compound & system & theory & remark & mean electronic polarisability at zero frequency [Å^3] \\
\hline
gaseous SiH2MeCl & name: chloro(methyl)silane & ωB97M-V without VV10//ωB97X-D3(BJ) & not checked against measurements & 8.07 \\
gaseous TaF(OH) & name: fluoro(hydroxo)tantalum & ωB97M-V without VV10//ωB97X-D3(BJ) & not checked against measurements; a ground state's spin is unsure & 8.53 \\
gaseous Cu(hfac)(vtms) & name: (hexafluoroacetylacetonato)(vinyltrimethylsilane)copper & ωB97M-V without VV10//ωB97X-D3(BJ) & not checked against measurements & 27.1 \\
gaseous SnH3(SH) & name: trihydrido(sulfanyl)tin & ωB97M-V without VV10//ωB97X-D3(BJ) & not checked against measurements & 9.56 \\
gaseous Al(OH2) & name: aquaaluminium & ωB97M-V without VV10//ωB97X-D3(BJ) & not checked against measurements; a structure keeps a stray imaginary mode & 14.6 \\
gaseous MoCl2(CO)2 & name: dicarbonyldichloromolybdenum & ωB97M-V without VV10//ωB97X-D3(BJ) & not checked against measurements & 15.0 \\
gaseous TaFCl3 & name: trichlorofluorotantalum & ωB97M-V without VV10//ωB97X-D3(BJ) & not checked against measurements & 12.4 \\
gaseous NiF3 & name: nickel trifluoride & ωB97M-V without VV10//ωB97X-D3(BJ) & not checked against measurements & 4.89 \\
gaseous ZnMe(CH2SiMe3) & name: methyl(trimethylsilylmethyl)zinc & ωB97M-V without VV10//ωB97X-D3(BJ) & not checked against measurements & 17.1 \\
gaseous ZnMe2(thf) & name: dimethyl(tetrahydrofuran)zinc & ωB97M-V without VV10//ωB97X-D3(BJ) & not checked against measurements & 15.4 \\
gaseous GaMe(NCO) & name: (isocyanato)(methyl)gallium & ωB97M-V without VV10//ωB97X-D3(BJ) & not checked against measurements & 10.6 \\
gaseous Mn(EtCp) & name: (ethylcyclopentadienyl)manganese & ωB97M-V without VV10//ωB97X-D3(BJ) & not checked against measurements & 18.3 \\
gaseous OsH4 & name: osmium tetrahydride & ωB97M-V without VV10//ωB97X-D3(BJ) & not checked against measurements & 6.52 \\
gaseous BeF & name: beryllium monofluoride & ωB97M-V without VV10//ωB97X-D3(BJ) & not checked against measurements & 4.19 \\
gaseous SnMe3(NC4H8) & name: trimethyl(pyrrolidino)tin & ωB97M-V without VV10//ωB97X-D3(BJ) & not checked against measurements & 19.7 \\
gaseous RhCp(CO) & name: carbonyl(cyclopentadienyl)rhodium & ωB97M-V without VV10//ωB97X-D3(BJ) & not checked against measurements; a ground state's spin is unsure & 15.4 \\
gaseous SnMe3Br & name: bromotrimethyltin & ωB97M-V without VV10//ωB97X-D3(BJ) & not checked against measurements & 15.0 \\
gaseous GeHBr3 & name: tribromogermane & ωB97M-V without VV10//ωB97X-D3(BJ) & not checked against measurements & 14.2 \\
gaseous Si(OH)2(OMe) & name: dihydroxo(methoxo)silicon & ωB97M-V without VV10//ωB97X-D3(BJ) & not checked against measurements & 8.32 \\
gaseous Pt(O2CH) & name: (formato)platinum & ωB97M-V without VV10//ωB97X-D3(BJ) & not checked against measurements & 7.37 \\
gaseous InH2 & name: indium dihydride & ωB97M-V without VV10//ωB97X-D3(BJ) & not checked against measurements & 7.30 \\
gaseous AlMe2(Me-amd) & name: (N,N'-dimethylacetamidinato)dimethylaluminium & ωB97M-V without VV10//ωB97X-D3(BJ) & not checked against measurements & 17.3 \\
gaseous TiHCl & name: chlorohydridotitanium & ωB97M-V without VV10//ωB97X-D3(BJ) & not checked against measurements & 9.46 \\
gaseous Hf(NEt2) & name: (diethylamido)hafnium & ωB97M-V without VV10//ωB97X-D3(BJ) & not checked against measurements & 22.4 \\
gaseous Cu(dmap) & name: (1-dimethylamino-2-propoxo)copper & ωB97M-V without VV10//ωB97X-D3(BJ) & not checked against measurements & 14.6 \\
gaseous SnOI2 & name: diiodooxotin & ωB97M-V without VV10//ωB97X-D3(BJ) & not checked against measurements & 17.1 \\
gaseous GePhCl3 & name: trichloro(phenyl)germane & ωB97M-V without VV10//ωB97X-D3(BJ) & not checked against measurements & 20.8 \\
gaseous AsH2(NEt2) & name: (diethylamino)arsine & ωB97M-V without VV10//ωB97X-D3(BJ) & not checked against measurements & 13.7 \\
gaseous Ni(CO)3(NCMe) & name: (acetonitrile)tricarbonylnickel & ωB97M-V without VV10//ωB97X-D3(BJ) & not checked against measurements & 16.0 \\
gaseous SiMe3(NEt2) & name: (diethylamino)trimethylsilane & ωB97M-V without VV10//ωB97X-D3(BJ) & not checked against measurements & 18.1 \\
gaseous Al(MeCp) & name: (methylcyclopentadienyl)aluminium & ωB97M-V without VV10//ωB97X-D3(BJ) & not checked against measurements & 15.5 \\
gaseous Sn(NH2)3 & name: triamidotin & ωB97M-V without VV10//ωB97X-D3(BJ) & not checked against measurements & 11.6 \\